TaWS4, sheet, +0.75% uniaxial strain in its plane, at right angles to a shortest lattice vector by DFT-PBE → computed electronic band gap 0.00 eV
SnVS4 in #156 by PBE+D3(BJ) → cell parameter a 3.471 Å, cell length c 11.42 Å, ρ_calc 4.153 g cm⁻³, mean nearest-neighbor separation 2.469 Å, shortest V nearest-neighbour distance 2.405 Å, maximum first-shell bond length around vanadium 2.410 Å
BiSbTe3 in R3m by SevenNet-0+D3(BJ) (machine-learned potential) → ΔE relative to the R-3m ordered structure (0% unlike pairs) 0.405 meV/atom
EuB2C2 in P42/mmc by PBE+U → magnetic moment per atom 1.38 μB per atom